Computed values

silicon alloyed with 39% germanium and grown at 880 °C with 10^19.33 gallium atoms per cubic centimeter
functional: VASP (PBEsol with hybrid band edges)
remark: in holes, at the solubility limit
log10 of the doping limit per cubic centimeter: 20.05

TlGa4As3S2 (P-4m2)
functional: r²SCAN+rVV10
E_form: -0.52 eV/atom

YbPt (Pm-3m)
functional: r²SCAN+rVV10
calculated bandgap energy: 0.00 eV

ThNi2 (I4/mmm), (001) surface, no spin
functional: DFT-PBE
workfunction: 2.84 eV

GaAs grown in a hydrogen ambient (10^−4 bar, 600 °C, anion share 0.4) with Zn at a doping level of 10^17.44 cm⁻³ and given a post-growth anneal at 600 °C
functional: HSE (33% exact exchange) defect energies in mass action
remark: an upper limit
log10 of the compensating charge concentration in cm⁻³: 12

Th2GaAs (R-3m)
functional: DFT-r2SCAN
total magnetic moment per atom: 0.00 Bohr magnetons per atom

Ba2IrPtGa2 (P-6m2)
functional: r²SCAN+rVV10
E_form: -0.64 eV/atom

Pt2BeAl (Fm-3m), (110) surface
functional: DFT-r2SCAN
surface formation energy: 1.25 J/m2

CaRh2Sb (Fm-3m), (110) surface
functional: DFT-r2SCAN
workfunction: 3.23 eV

PbTi2O6 (P42/mnm), (110) surface
functional: HSE06, with the vacuum from r²SCAN+rVV10
ionization potential from the HSE06 hybrid functional: 8.30 eV
HSE06 electron affinity of the most stable surface: 5.75 eV

Li2AuGe (F-43m)
functional: DFT-PBE
D_calc: 7.75 g/cc
energy above the convex hull of competing phases: -41 meV per atom
cohesive energy per atom: 2.99 eV/atom
D(EF): 0.26 per eV per atom

La2O2Te (I4/mmm)
functional: DFT-r2SCAN
total magnetic moment per atom: 0.00 Bohr magnetons per atom